[PBEsol ΔSCF on r2SCAN geometries] diamond-cubic Ge (Fd3̄m), C at a substitutional site paired with Sn at a substitutional site, at the measured lattice, charge 0, atom: Ge with 1 C at 2.08 Å and 3 Ge at 2.48 to 2.50 Å, 2.1 Å from the defect (remark: such values missed their lab check; one k-point can split like atoms by about 0.3 eV): Ge 2p core-level shift relative to the perfect crystal = 0.30 eV
[PBEsol ΔSCF on HSE06 geometries] model 2 of the GeO₂/Ge(001) interface, Ge atom (bonded to 2 O at 1.83 to 1.85 Å and 1 Ge at 2.64 Å; 0.0 Å from the defect's centre; 1.5 Å into the amorphous GeO2 from the interface) at a Ge dangling bond (backed by two O and one Ge) (charge -1; 1.5 Å into the amorphous GeO2 from the interface) in a stack (remark: atoms' shifts narrowly missed their lab check; one small model of the interface): Ge 2p core-level shift relative to the same atom in the defect-free structure = -1.24 eV, Ge 2p core-level shift in the initial-state approximation, with respect to the same atom in the absence of the defect = -1.07 eV, final-state contribution to the Ge 2p core-level shift relative to the same atom without the defect = -0.17 eV
[r2SCAN ΔSCF] zinc-blende SiGe, interstitial C, an ordered alloy, charge 0, atom: Ge with 4 Si at 2.37 to 2.40 Å, 3.3 Å from the defect (remark: such values missed their lab check; one k-point can split like atoms by about 0.3 eV): Ge 2p core-level shift relative to the perfect crystal = -0.23 eV, initial-state Ge 2p binding-energy shift with respect to the pristine crystal = -0.18 eV, final-state contribution to the Ge 2p core-level shift relative to the perfect crystal = -0.05 eV
[PBEsol ΔSCF on HSE06 geometries] SiO₂/strained-Si₀.₇₅Ge₀.₂₅(110) (in-plane lattice constant of Si), Ge atom (bonded to 3 Si at 2.48 to 2.64 Å and 1 Ge at 2.64 Å; 1.7 Å from the defect's centre; 6.0 Å into the Si0.75Ge0.25 from the interface) at a Si vacancy (charge -2; 4.5 Å into the Si0.75Ge0.25 from the interface) in a stack (remark: atoms' shifts narrowly missed their lab check; one small model of the interface): Ge 2p CLS vs. the mean BE in the defect-free Si₀.₇₅Ge₀.₂₅ interior = -0.49 eV, initial-state contribution to the Ge 2p core-level shift relative to the mean line position inside defect-free Si₀.₇₅Ge₀.₂₅ = -0.40 eV, screening contribution to the Ge 2p core-level shift, referenced to the average inside the Si₀.₇₅Ge₀.₂₅ without the defect = -0.09 eV